Calculated properties

Compound  Functional  Remark  Result
crystalline RuW in contact with a-ZrO2, interfacial oxygen 2 nm⁻²  r2SCAN with HSE06 band edges  a learned potential made the glass; doubtful  φ_Bp 3.646 eV
crystalline NbAlC2 in contact with a-HfO2  r2SCAN with HSE06 band edges  a learned potential made the glass; doubtful  φ_Bp 4.355 eV
a-Er2Ti2O7/GaN heterojunction  r2SCAN with hybrid band edges  a learned potential made the glass; 4f levels left out  hole barrier height 0.986 eV
a-Y0.7Al0.3O1.29N0.14/4H-SiC heterojunction  r2SCAN with hybrid band edges  a learned potential made the glass  hole barrier height 1.531 eV
Au3Pd in contact with a-HfO2  r2SCAN with HSE06 band edges  a learned potential made the glass; doubtful  φ_Bp 2.86 eV
a-Si0.8Al0.2O1.63N0.18/GaN heterojunction  r2SCAN with hybrid band edges  a learned potential made the glass  hole barrier height 1.082 eV
crystalline Rh3Pt in contact with a-Al2O3, interfacial oxygen 2 nm⁻²  r2SCAN with HSE06 band edges  a learned potential made the glass; doubtful  φ_Bp 2.944 eV
crystalline TaN on amorphous Al2O3 with 7 O/nm² between them  r2SCAN with HSE06 band edges  a learned potential made the glass; doubtful  φ_Bp 2.537 eV
Ir on amorphous HfO2  r2SCAN with HSE06 band edges  a learned potential made the glass; doubtful  φ_Bp 3.137 eV
LaZn in contact with a-HfO2  r2SCAN with HSE06 band edges  a learned potential made the glass; doubtful  φ_Bp 4.515 eV
crystalline RuTa in contact with a-HfO2, interfacial oxygen 4.5 nm⁻²  r2SCAN with HSE06 band edges  a learned potential made the glass; doubtful  φ_Bp 3.514 eV
crystalline IrRu in contact with a-ZrO2, interfacial oxygen 4.5 nm⁻²  r2SCAN with HSE06 band edges  a learned potential made the glass; doubtful  φ_Bp 2.774 eV
crystalline Cu3Pt in contact with a-HfO2, interfacial oxygen 2 nm⁻²  r2SCAN with HSE06 band edges  a learned potential made the glass; doubtful  φ_Bp 2.659 eV
SiO2/SiGe (25% Ge) (001) heterojunction  r2SCAN with dielectric-dependent hybrid r2SCAN band edges  a learned potential made the glass; this method missed its lab check  hole barrier height 5.62 eV; internal photoemission barrier 4.04 eV
a-Si0.9Be0.1O1.9/GaN heterojunction  r2SCAN with hybrid band edges  a learned potential made the glass  hole barrier height 2.538 eV
1L PbI2 supported on NiSi2(111)  r2SCAN+rVV10 with HSE06 band edges  this method failed a lab check: a barrier's change between two contacts, against spectra  φ_Bp 2.361 eV
Ta3Zn in contact with a-HfO2  r2SCAN with HSE06 band edges  a learned potential made the glass; doubtful  φ_Bp 4.045 eV
crystalline Sr in contact with a-HfO2  r2SCAN with HSE06 band edges  a learned potential made the glass; doubtful  φ_Bp 4.712 eV
amorphous Sc0.9Ga0.1O1.5 on GaN  r2SCAN with hybrid band edges  a learned potential made the glass  hole barrier height 1.002 eV
a-Ge0.7Ti0.3O2/4H-SiC heterojunction  r2SCAN with hybrid band edges  a learned potential made the glass  hole barrier height 3.026 eV
crystalline MoTaN2 in contact with a-HfO2  r2SCAN with HSE06 band edges  a learned potential made the glass; doubtful  φ_Bp 3.298 eV
crystalline AgPd in contact with a-Al2O3  r2SCAN with HSE06 band edges  a learned potential made the glass; doubtful  φ_Bp 3.661 eV
Be on amorphous Al2O3  r2SCAN with HSE06 band edges  a learned potential made the glass; doubtful  φ_Bp 4.74 eV
a-P0.5Sc0.5O1.22N0.52/4H-SiC heterojunction  r2SCAN with hybrid band edges  a learned potential made the glass  hole barrier height 1.007 eV